* α-quartz GeO2, interstitial ruthenium: r²SCAN with HSE06 band edges (remark: a lower state may be missing; less sure for a partly filled d or f shell; an unsure finite-size correction; the carriers may be the host's own; a charge may not be stable; the host's gap may be too narrow) (4+/3+) CTL above the VBM 0.31 eV, (4+/3+) CTL below the CBM 5.17 eV
* F on S's site in free-standing monolayer 1T-ZrS2: DFT-HSE06 (remark: a shallow level, mostly set by the cell's size; depends on the cell's size; such values missed their lab check) (+/0) CTL above the VBM 1.84 eV, (+/0) CTL below the CBM 0.21 eV, ε(+1/0) − E_vac -5.27 eV